Computed values

DFT-LDA gives GaBN2 (space group Pmm2, orthorhombic) a volume of 11 Å3/atom.
Experiment gives unstrained BaZrO3 (cubic perovskite, Pm-3m) a density of 6.23 g/cm³ (theoretical density). GGA-PBE gives cubic BaZrO3 (space group Pm-3m) (-1.6% biaxial strain in the (110) plane) a ρ_calc of 6.173 g cm⁻³, a ⟨dNN⟩ of 2.268 Å, a shortest center-to-vertex distance in the Ba coordination polyhedron of 2.947 Å, a longest Ba–X distance (X = first-shell neighbor) of 3.028 Å and a strain component in the direction normal to (110) of 1.079 %.
PBE+D3(BJ) gives ScSbTe3 (space group P3m1, trigonal) an effective mass of electrons of 1.56 mₑ.
GGA-PBE gives ZrP2 (space group Pnma, orthorhombic) a longest Zr–X distance (X = first-shell neighbor) of 2.819 Å.
GGA-PBE gives Ru2PtNi (space group P4/mmm, tetragonal) (-2.4% uniaxial deformation along [100]) a volume of 14 Å3/atom.
GGA-PBEsol gives Ni2Ge (space group P63/mmc, hexagonal) (+2% uniaxial deformation along [0001]) a density of states N(E) averaged over approximately EF ± 0.2 eV of 0.614 states/eV per atom, a strain-induced change in total energy of 3.475 meV atom⁻¹ and a uniaxial stress σ (positive in tension) of 4.878 GPa.
HSE06@PBE gives Y3Al5N8 (space group Cm, monoclinic) a calculated band gap of 3.0 eV.
GGA-PBE gives Ta3NbO10 (space group Amm2, orthorhombic) (+0.5% uniaxial deformation along [100]) (remark: doubtful) a harmonic average of the effective mass of holes over crystal directions of 8.952 mₑ.
PBE+U predicts that LiCrCO4 (space group Pnma, orthorhombic) has a unit-cell parameter a of 9.383 Å, a unit cell dimension b of 3.103 Å and a c-axis length of 9.340 Å.
LDA (VWN) predicts that Ti3MoS7Se (space group P3m1, trigonal) has a calculated band gap of 0.0 eV.
PET-OMAD-S (machine-learned potential) gives B3Ta3N8 (space group P-6, hexagonal) a softest optical mode frequency at q = 0 (negative if unstable) of -361.2 cm^-1.
PBE+D3(BJ) predicts that ZrTiS2Se2 (space group Pm, monoclinic) ((100) in-plane biaxial strain of +2.4%) has a strain-induced change in total energy of 9.277 meV atom⁻¹ and an average in-plane normal stress (+ tensile, − compressive) of 3.183 GPa.
GGA-PBE gives SnTi2HfO6 (space group P4/mmm, tetragonal) (pressurized to 6 GPa) a unit-cell parameter a of 3.678 Å, a c-axis length of 8.308 Å, a ρ_calc of 7.225 g cm⁻³, a ⟨dNN⟩ of 2.071 Å and an average Ti-site bond length (6 nearest neighbors) of 1.980 Å.
r2SCAN+rVV10 predicts that Ag3Au3Sn2 (space group P-6m2, hexagonal) has a density of states N(E) averaged over approximately EF ± 0.2 eV of 0.257 states/eV per atom.
r2SCANh gives Pb2CuO2Br (space group R-3m, rhombohedral) a calculated band gap of 2.7 eV.
GGA-PBE gives Fe3Co2Ni (space group P4/mmm) a ρ_calc of 8.275 g cm⁻³, a ⟨dNN⟩ of 2.458 Å, a unit-cell parameter a of 2.739 Å, a c-axis length of 9.203 Å and an average Ni-site bond length (12 nearest neighbors) of 2.588 Å.
HSE06@PBE gives CsRbMg2Br6 (space group P-6m2) a calculated band gap of 5.1 eV.
When unstrained TiO2 (rutile, P42/mnm) is measured, the smallest direct gap is 3.2 eV. HSEsol gives rutile TiO2 (space group P42/mnm, tetragonal) ((001) in-plane biaxial strain of -0.75%) a calculated direct band gap of 3.362 eV.
As measured, CrN (phase not stated) has an ordered moment of 2.36 μB (for Cr, 4.2 K, low-temperature distorted phase, neutron diffraction). revPBE gives CrN (space group I4/mmm, tetragonal) a largest local magnetic moment (spin contribution) of 2.131 μB.
GGA-PBE predicts that NbCo3 (space group Pm-3m, cubic) (keeping the NbRu3 lattice) has a Debye characteristic temperature from elastic data of 343.4 K.
DFT-LDA predicts that MoMnB2 (space group I41md, tetragonal) has a density of states N(E) averaged over approximately EF ± 0.2 eV of 0.526 states/eV per atom, a spin polarization near the Fermi level of 12.38 % and a largest local magnetic moment (spin contribution) of 1.634 μB.
GGA-PBE predicts that TiNiAs (space group Pnma, orthorhombic) has a unit-cell parameter a of 6.239 Å, a unit cell dimension b of 3.730 Å and a c-axis length of 7.156 Å.
PET-MAD-S 1.6 (machine-learned potential) predicts that Ge5C7 (space group Cm, monoclinic) has a Hill-averaged shear modulus GH of 98.09 GPa and a Young's modulus (Voigt–Reuss–Hill average) of 241.0 GPa.
MACE-MPA-0 (machine-learned potential) predicts that Ge2Al2O5 (space group P-3m1, trigonal) (remark: doubtful: it includes the strain energy of another functional's geometry) has a heat of formation of -1.9 eV atom⁻¹.